First-principles data

a learned potential (on structures that it relaxed and DFT didn't) run on SnNaP in P6_3mc, ion: Na, by: vacancy, directions: 1 finished: migration barrier for Na by vacancies, by a learned potential = 0.56 eV
the learned potential PET-MAD (on structures that it relaxed and DFT didn't) run on NH4Na2I3 in Imm2, ion: Na, by: vacancy finished: migration barrier for Na by vacancies, by a learned potential = 0.19 eV